Simulation summary

[DFT-r2SCAN] trigonal K3Sc(PO4)2 [P-3]: NN P–O separation = 1.51 Å, NN Sc–O separation = 2.08 Å, NN K–O separation = 2.62 Å